W [Im-3m], random substitution of tungsten by chromium, N_defects/N_sites = 25.0/100 by DFT-PBEsol -> density ρ 17.2 g cm⁻³, (V − V_perfect)/V_perfect at equal number of lattice sites (uncertainty ≥ 0.5 pp) -6.3 %